Calculations on KAgCa2Br6 in Cmc21 with r2SCAN+rVV10 yield a magnetic moment of 0.00 μB per atom.

With r2SCAN+rVV10, we obtain for La2C2O in P4/nmm a magnetic moment of 0.00 μB per atom.

Calculations on ScInAs2O8 in P2_1/c with DFT (r2SCAN) yield a magnetic moment of 0.00 μB per atom.

Calculations on Sn2Ti6C5 in P-3m1 with DFT (r2SCAN) yield a magnetic moment of 0.00 μB per atom.

Calculations on L21 AlCuAu2 with DFT (r2SCAN) yield a magnetic moment of 0.00 μB per atom.

Calculations on CaBaRb2F6 in P2_1 with DFT (LDA) yield a magnetic moment of 0.00 μB per atom.

Calculations on IrRe in Pmma with DFT (r2SCAN) yield a magnetic moment of 0.00 μB per atom.

With DFT (r2SCAN), we obtain for PdSrAs in P6_3/mmc a magnetic moment of 0.00 μB per atom.